DFT results

bare β-Ga2O3(010), surface Ga atom (bonded to 4 O, and to Cl of the adsorbate; 0.3 Å below the adsorbate-free surface's top heavy atom) beside reacted ZrCl4 (split into Cl3Zr (on Ga and O) and Cl (on Ga)), coverage 0.73 per nm²
functional: r2SCAN ΔSCF on r2SCAN+rVV10 geometries
remark: its lab check passed, but had no case like this; the surface is metastable, as it has a lower form; its calibration, in a metal, may not carry over; other products may be lower
core-level Ga 2p3/2 binding energy (from the vacuum level of the adsorbate-free surface, calibrated to one measured line): 1123.24 eV

OH-terminated amorphous InGaZnO₄ (6.9 OH nm⁻²), surface Ga atom (bonded to 4 O, and to F of the adsorbate; 1.1 Å below the adsorbate-free surface's top heavy atom) beside the adsorbed product of the step O-H* + O-MoF5* → (O)2MoF4* + HF (earlier: MoF6 binds at O-H and loses F as HF), adsorption density 0.86 nm⁻²
functional: r2SCAN ΔSCF on r2SCAN+rVV10 geometries
remark: its lab check passed, but had no case like this; one small patch, and a learned potential made the glass; the surface is metastable, as it has a lower form; its calibration, in a metal, may not carry over; the product may have lower forms
core-level Ga 2p3/2 binding energy (from the vacuum level of the adsorbate-free surface, calibrated to one measured line): 1122.55 eV

bare GaN(10-10), surface Ga atom (bonded to 3 N, and to O of the adsorbate; 0.1 Å below the adsorbate-free surface's top heavy atom) beside intact adsorbed MeOH, coverage 1.01 per nm²
functional: r2SCAN ΔSCF on r2SCAN+rVV10 geometries
remark: its lab check passed, but had no case like this; its calibration, in a metal, may not carry over; at best metastable, as a reacted form is lower
core-level Ga 2p3/2 binding energy (from the vacuum level of the adsorbate-free surface, calibrated to one measured line): 1122.07 eV

TiN(111) with NH adsorbed at 100% of the lattice positions that the next N atoms would occupy, Ga atom (in C2H6Ga; bonded to 2 C, and to 2 N of the surface) of the adsorbed product of the step N-H* + GaMe3 → N-GaMe2* + CH4, adsorption density 1.08 nm⁻²
functional: r2SCAN ΔSCF on r2SCAN+rVV10 geometries
remark: its lab check passed, but had no case like this; an idealized termination; its calibration, in a metal, may not carry over; the product may have lower forms; the hole is probably overscreened in this small cell
core-level Ga 2p3/2 binding energy (from the Fermi level, calibrated to one measured line): 1117.13 eV

NH₂/H-terminated Si(100)-(2×1) (one of each per dimer, all NH₂ on the same side of the dimer row), Ga atom (bonded to 3 C, and to N of the surface) of intact adsorbed GaEt3, adsorption density 0.85 nm⁻²
functional: HSE06 ΔSCF on r2SCAN+rVV10 geometries
remark: its lab check passed, but had no case like this; its calibration, in a metal, may not carry over
core-level Ga 2p3/2 binding energy (from the vacuum level of the adsorbate-free surface, calibrated to one measured line): 1120.00 eV

bare (110) face of GaAs, surface Ga atom (bonded to 3 As, and to N of the adsorbate; 0.2 Å below the adsorbate-free surface's top heavy atom) beside intact adsorbed SiMe3(NHSiMe3), adsorption density 0.74 nm⁻²
functional: PBEsol ΔSCF on r2SCAN+rVV10 geometries
remark: its lab check passed, but had no case like this; its calibration, in a metal, may not carry over
core-level Ga 2p3/2 binding energy (from the vacuum level of the adsorbate-free surface, calibrated to one measured line): 1121.82 eV